compound & space group & system & theory & remark & result \\
\hline
a-InGaZnO4 at a low density of 5.53 g/cm³ & - & O atom (bonded to 2 In and 1 Zn; 3.71 Å from the defect) at interstitial H (charge -1; as H on metal; nearest metals Zn at 1.8 Å, In at 1.9 Å, Zn at 2.5 Å, Ga at 2.8 Å and In at 3.1 Å) & r²SCAN & not checked against measurements; a learned potential made the glass; usually not the lowest form at this charge; without the cell's charged background, about 0.2 eV higher per unit of positive charge; with the core hole its sign may differ & O 1s binding energy shift without final-state effects, relative to the O average in the defect-free film -0.32 eV; defect-induced initial-state shift in the O 1s binding energy of the same atom -0.05 eV \\
(110) surface of molybdenum with a 2×1 superstructure of oxygen in threefold hollows at half-monolayer coverage & - & surface Mo atom (bonded to 2 O and 10 Mo, and to N of the adsorbate; 1.0 Å below the adsorbate-free surface's top heavy atom) beside intact adsorbed ZrCp(NMe2)3, adsorbed at an areal density of 0.89/nm² & r2SCAN on r2SCAN+rVV10 geometries & at best metastable, as a reacted form is lower & Mo Bader charge (ground state) 0.69 e; Bader charge of Mo with the core hole (hole charge included) 0.23 e \\
amorphous Al2O3 bearing 7.2 OH groups per square nanometer & - & Cl atom (bonded to Si; one of 2 alike) of intact adsorbed SiCl2, adsorbed at an areal density of 0.90/nm² & HSE06 ΔSCF on r2SCAN+rVV10 geometries & not checked against measurements; one small patch, and a learned potential made the glass; the surface is metastable, as it has a lower form; at best metastable, as a reacted form is lower; a bond of the surface opens & Cl 2p3/2 core-level shift with respect to Si-bound Cl in gaseous SiCl2 -2.26 eV \\
dissociative electron capture by gaseous RuOBr2 to give RuOBr⁻ and atomic bromine & - & - & B2GP-PLYP-D3(BJ)//ωB97X-D3(BJ) & not checked against measurements; a ground state's spin is unsure & thermochemical reaction threshold ΔE(0 K) 0.89 eV \\
bare silicon (001) wafer surface, 2×1 reconstructed & - & reaction H2O(g) → OH* + H* (dissociative adsorption) at the two atoms of one dimer (bare Ge and bare Ge), cell cross-section 2.36 nm² parallel to the surface & HSE06-D3(BJ)//r2SCAN+rVV10 & not checked against measurements & reaction energy from separated reactants to product -1.16 eV \\
gas-phase dissociative ionization e⁻ + hmds → (CH3)3SiN + SiMe3⁺ + 2 e⁻ & - & parent molecule: bis(trimethylsilyl)aminyl radical & B2GP-PLYP-D3(BJ)//ωB97X-D3(BJ) & not checked against measurements & thermochemical reaction threshold ΔE(0 K) 10.54 eV \\
Zr-doped polar orthorhombic (Pca2_1) HfO2 with Zr on 25% of cation sites, the dopants filling adjacent cation planes normal to the polar phase's c axis in turn & - & σ = 0, Hf24Zr8O64 supercell & r²SCAN & not checked against measurements & ⟨ε∞⟩ 4.79 \\
C & Fd-3m & K on C's site, charge +1, 2 unpaired electrons & r²SCAN & - & K off-centering distance d_off 0.39 Å \\
AlSb & F-43m & interstitial N & DD-RSH-CAM & a lower state may be missing; a charge may not be stable; this method missed its lab check & highest stable charge state 1 e \\
reaction Si(CH3)(OC(CH3)(CHC(CH3)(O)))* → acac* + SiCH3* on Ru(0001) & - & acac: acetylacetonate & optB88-vdW//rev-vdW-DF2 & the same calculation in rev-vdW-DF2 missed its lab check & Ea from the adsorbed reactant 0.57 eV \\
SiCl2N(CH3)2 dissociation into N(CH3)2 and SiCl2 on the Si-terminated (011) surface of PtSi (lattice axes b < a < c) & - & - & rev-vdW-DF2 & this method missed its lab check & Ea from the adsorbed reactant 0.67 eV \\
bare tungsten(110) & - & reaction Hf(OtBu)4 → Hf(OtBu)3* + OtBu* (Hf(OtBu)4 = tetrakis(tert-butoxo)hafnium) at a full inhibitor layer of butylphosphonic acid (bound by BuPO3H2 → PC4H10O3* + ½ H2; 5.4 per nm²), less one molecule per cell,, A = 1.48 nm², P = 10 Pa & transition-state theory on rev-vdW-DF2//r2SCAN+rVV10 & not checked against measurements; a surface atom is drawn up, over an unknown barrier; from a constrained structure, not a true saddle; the final products' energy is unknown; the inhibitors move aside, over an unknown barrier; the reference layer relaxed to a lower form; with estimated vibrations & log10 of the net rate per site in s⁻¹ at 150 °C, ignoring competing reactions -126.9; log10 of the net rate per site in s⁻¹ at 250 °C, ignoring competing reactions -104.0; log10 of the net rate per site in s⁻¹ at 350 °C, ignoring competing reactions -88.5 \\
zinc-blende indium phosphide & F-43m & indium vacancies, charge state -3 & HSE & from a small supercell, whose images affect the defect strongly; a lower structure may have been missed; this charge state may not be the stable one & distance from the vacancy site to its 4 nearest P neighbors 2.29 Å \\
CH3-terminated Si(111) (one CH3 per top-layer Si) & - & etch step (*Si)3Si(CH3) + HF(g) + HF(g) → (*Si)2SiF(CH3) + *SiH + HF(g) (HF breaking the Si-Si back bond, with a second HF as the proton's relay), computational cell spanning 1.15 nm² in the surface plane & RPBE//r2SCAN+rVV10 & not checked against measurements & ΔE_ads of the co-adsorbed reactant pair (negative if favorable) -0.15 eV; relative energy of the separated products (separated reactants = 0) 0.78 eV; reaction energy E_rxn (separated reactants to separated products, best of the sites sampled) 0.71 eV; reaction energy from separated reactants to adsorbed products 0.74 eV \\
gas-phase reaction SnMe3(NiPr2) → SnMe3(NHiPr) + propene & - & - & transition-state theory on PBE0-D3(BJ) & not checked against measurements & log10 k∞ (s⁻¹) at 200 °C -14.3; log10 k∞ (s⁻¹) at 300 °C -9.5; log10 k∞ (s⁻¹) at 400 °C -6.1 \\
aqueous cleavage of the Si-O bond of Si(OSi(OH)3)2(OH)-OSi(OH)3 (a cluster model of SiO2) by HF & - & 3 extra explicit H2O, [etchant] = 1 M, associative pathway & r2SCAN-D4/SMD//B3LYP-D4 & this method missed its lab check; in ωB97M-V/SMD it lies below a neighboring minimum, so is no barrier from that side & Gibbs free energy of TS2 (Si–O bond cleavage with H transfer) relative to the separated reactants at 25 °C 41.2 kJ/mol \\
3C-silicon carbide & - & C-site K (K_C), defect charge +3, carrier-phonon scattering not included & HSE06 (partly with r2SCAN force constants) + T-matrix and Boltzmann transport & the same calculation in r2SCAN missed its lab check on dopants that give free carriers; the defect's scattering is probably a little low; may not be converged in the phonon mesh; from a small supercell, whose images affect the defect strongly & lattice contribution to the thermal conductivity at 300 K with 1 × 10¹⁷ defects per cm³ 539 W m-1 K-1; κph (T = 300 K, n_def = 1 × 10¹⁸ cm⁻³) 522 W m-1 K-1; 300 K lattice thermal conductivity at a defect density of 1E19 cm-3 423 W m-1 K-1; κL at 300 K with 1 × 10²⁰ defects/cm³ 208 W m-1 K-1 \\
Mg on the Ni site at the (110) twin boundary in MnP-type NiSi & - & areal solute density 1/0.68 nm⁻² & RPBE & not checked against measurements; the fracture surfaces are metastable & effect of solute on work of separation, per solute atom, Rice-Wang (positive = cohesion-enhancing, negative = embrittling), ground-state solute site on either fracture surface -1.95 eV \\
reactant complex of the gas-phase abstraction Nb((CH3)3CN)(N(CH3)2)3 + H → Nb(CH3C(CH2)(CH3)N)(N(CH3)2)3 + H2 & - & multiplicity = 2 & ωB97M-V//ωB97X-D3(BJ) & not checked against measurements & enthalpy at 298 K with respect to the infinitely separated reactants -36.6 kJ/mol \\
a-InZnO (In:Zn = 1:1) & - & hydroxyl's H at an O vacancy holding two H (charge +2) & HSE06 on r2SCAN geometries & such values missed their lab check, which had only other elements; a learned potential made the glass; some sites aren't minima in HSE06 & ²H quadrupole coupling e²qQ/h (C_Q), average magnitude over 4 sites 0.225 MHz; smallest ²H NMR quadrupolar coupling magnitude C_Q in a set of 4 sites 0.166 MHz; upper end of the range of ²H C_Q magnitudes at 4 sites 0.265 MHz; SD (1σ) of abs(C_Q) for ²H over 4 sites 0.043 MHz \\
CuAu-I ordered InGaAs2 & P-4m2 & interstitial H, In and Ga in alternate (001) planes (the real alloy is mostly random), charge +1 & r²SCAN & such values missed their lab check; one k-point can split like atoms by about 0.3 eV & As 3d binding energy shift relative to defect-free bulk in the initial-state approximation (single atom 1.5 Å from the defect centre) 0.66 eV; As 3d core-electron binding energy shift ΔCEBE referenced to defect-free bulk (initial-state model, mean of 2 atoms at a distance of 3.2 Å from the defect centre) 0.38 eV; As 3d binding energy shift relative to defect-free bulk in the initial-state approximation (single atom 3.5 Å from the defect centre) 0.34 eV; As 3d core-electron binding energy shift ΔCEBE referenced to defect-free bulk (initial-state model, mean of 2 atoms at a distance of 4.1 Å from the defect centre) 0.23 eV; As 3d core-electron binding energy shift ΔCEBE referenced to defect-free bulk (initial-state model, mean of 2 atoms at a distance of 4.3 Å from the defect centre) 0.24 eV \\
Ni-Sc-Al compound Ni2ScAl & Fm-3m & - & HSE & not checked against measurements; this method has a lower state, which isn't used & ρ₀λ product (constant mean free path approximation) 8.78 ×10⁻¹⁶ Ω m² \\
hexagonal germania & - & Ge-site B (B_Ge) & r2SCAN with HSE06 band edges + a polaron self-interaction correction & the host's gap may be too narrow; the carriers probably lie mostly on the host's atoms; this method missed its lab check & (0/-1) acceptor level above the valence band 2.52 eV; (0/-1) acceptor level below the conduction band 2.96 eV \\
wurtzite-type GaN with lutetium substituted on 33.3% of the cation sites & - & stress-free, Ga32Lu16N48 SQS supercell, one configuration, monodomain & DFT-LDA & the same calculation in r2SCAN+rVV10 missed its lab check & piezoelectric strain coefficient d33 14.6 pm/V; piezoelectric strain coefficient d31 -6.0 pm/V; piezoelectric strain coefficient d15 -4.3 pm/V; effective d33,f of a film clamped by its substrate, along c 7.92 pm/V \\